First-principles data

## AlF₃ (amorphous), reaction Al(NMe2)* + 2 F* → Al vacancy + AlF2(NMe2)(g) at a top Al atom (originally bonded to 5 F), periodic surface cell, 1.39 nm² in area
r²SCAN+rVV10 results
remark: not checked against measurements; one site of one small amorphous model
desorption energy of the etching product: 4.32 eV